Simulation summary

Crystal  Space group  Theory  Free-carrier plasma energy without interband screening [eV]  Lowest of the three principal unscreened plasma energies [eV]  ħω of the lowest plasmon [eV]  Percentage of solar radiation absorbed by an opaque slab [%]  Visible light transmission (VLT) through a 10 nm film [%]  Width of the photon-energy range with hyperbolic dispersion [eV]
tetragonal Ta₄NbRu₃  #123  r2SCAN  4.05  3.96  15.75  39  11  0.00